ordered Sc<sub>2</sub>Te<sub>0.75</sub>S<sub>0.25</sub> (I4mm); r2SCAN (remark: doubtful: the cell and its end members may not have kept one structure); formation energy referenced to the P4/nmm phases of Sc<sub>2</sub>S and Sc<sub>2</sub>Te 47.36 meV/atom